Simulation summary

wurtzite GaN (space group P63mc), Fe on Ga's site next to P on N's site, charge 0, C3v symmetry, local vibrational mode: the highest of 2, 2-fold degenerate, in a phonon gap by r²SCAN (remark: its lab check passed, but had no case like this) -> harmonic wavenumber ν̃ 460 1/cm
vacancy on the Ga site near the interface of Al$_2$O$_3$ and As-terminated In$_{0.5}$Ga$_{0.5}$As (001), 8.4 Å into In$_{0.5}$Ga$_{0.5}$As from interface 2, lower As-terminated (001) In$_{0.5}$Ga$_{0.5}$As against Al$_2$O$_3$, site bonded to 4 As by HISS (remark: one site in one model; the same calculation in HSE06 missed its lab check) -> spacing of the (q/q−1) and (q+1/q) charge transition levels, U_eff = ε(q/q−1) − ε(q+1/q), at q = -2 0.32 eV
a-In–Ga–Zn–O with cation ratio In:Ga:Zn = 1:4:1, Ga atom (bonded to 4 O at 1.82 to 1.93 Å), defect-free quenched configuration #7 by r2SCAN with semicore states (remark: such values missed their lab check; a learned potential made the glass) -> quadrupole interaction constant C_Q of the ⁷¹Ga nucleus 24.2 MHz
antipolar orthorhombic (Pbca) HfO2 with Gd on 6.25% of the cation sites and compensating vacancies on 1.56% of the O sites, clamped to the polar phase's (111) plane at -1% biaxial strain, in its own lowest orientation, one quasi-random Hf30Gd2O63 cell by r2SCAN+rVV10 (remark: not checked against measurements; 4f levels left out) -> calculated band-gap energy (counting any defect levels) 4.5 eV